Calculated properties

rutile SnO2, Cr(Sn) center, lowest-energy configuration for each charge state; r²SCAN (remark: the supercell may bias an open shell's anisotropy; not checked against measurements); dE_f/dε for biaxial strain in the (001) plane, tension positive, q = 0 113 meV/%; formation energy change per unit tensile strain under [100] uniaxial stress, defect charge 0 23 meV/%
ZnGaInO4 (P2/m), N(i) center, Ga and Zn ordered in rows, charge 0, spin 1/2, about Cs symmetry, nucleus: Ga with 1 N at 1.91 Å and 4 O at 1.93 to 1.94 Å, 1.91 Å from the atom with the most spin; r2SCAN on HSE06 geometries; ⁶⁹Ga nuclear quadrupole coupling eQV_zz/h -34.2 MHz; Voronoi spin population of the atom -0.001 electrons